According to r²SCAN, In4GaSb2As3 (Cm) (+0.5% biaxial strain in the (100) plane) has a cell parameter a of 22.70 Å, a b of 4.409 Å, a unit-cell parameter c of 6.238 Å, a calculated density of 5.513 g/cm^3, a mean nearest-neighbour (NN) spacing of 2.617 Å and a min. Sb–1NN distance of 2.662 Å. At the LDA level, monoclinic C4H10Cl2N10Zn (C2/c, monoclinic) (under 16 GPa) shows a calculated Eg (direct) of 4.009 eV. At the r²SCAN+rVV10 level, HfSnPt2S8 (P2/m) (+1% biaxial strain in the (001) plane) shows a DOS near EF (about ±0.4 eV) of 0.186 states/eV per atom, an energy difference ΔE with respect to the unstrained lattice of 2.517 meV atom⁻¹ and a mean in-plane stress (negative in compression) of 1.848 GPa. According to LDA, rhombohedral Al1 B1 Ca1 O6 Sn1 (R3, rhombohedral) has a calculated Eg (direct) of 2.900 eV.